Calculated properties

Q: What does PBEsol on HSE06 geometries give for a Tc$_{Ge}$ center in argutite (germania) (charge +1, spin 1, about C2h symmetry, nucleus: Tc with 6 O at 1.91 to 1.94 Å, part of the defect and with the most spin) (remark: the ground state is unsure)?
A: The net spin on the atom (in its Voronoi cell) is 1.426 electrons.